Calculated properties

formula & space group & functional & remark & energy of mixing from ScN and ScP in the Fm-3m structure [meV/atom] \\
\hline
Sc4P3N & Pm-3m & RPA@r2SCAN & doubtful: the cell and its end members may not have kept one structure & 285.4 \\